Task: estimate the r2SCAN+rVV10 result for the TaS2–1L GeSe interface.
Answer: unrelaxed work of separation 0.410 J/m², spacing 3.09 Å, work function of the contact 6.07 eV and change of vacuum level on adding the sheet -0.875 eV

Task: estimate the r2SCAN+rVV10 result for monolayer TiS3 on NbS2.
Answer: unrelaxed work of separation 0.311 J/m², spacing 3.29 Å, work function of the contact 6.24 eV and change of vacuum level on adding the sheet -0.596 eV

Task: estimate the r2SCAN+rVV10 result for monolayer phosphorene on Mo(111) (remark: the sheet didn't stay whole).
Answer: unrelaxed work of separation 5.93 J/m², spacing 1.42 Å, work function of the contact 4.13 eV and change of vacuum level on adding the sheet 0.691 eV

Task: estimate the r2SCAN+rVV10 result for monolayer MoSSe (Se side down) on Nb(110).
Answer: unrelaxed work of separation 1.70 J/m², spacing 2.40 Å, work function of the contact 4.72 eV and change of vacuum level on adding the sheet 0.450 eV